DFT results

r2SCAN run on ZnBe2Se3 (No. 9) finished: enthalpy of formation = -0.9 eV per atom
SevenNet-l3i5 (machine-learned potential) run on SnRbCsF6 (No. 149) finished: enthalpy of formation = -2.8 eV per atom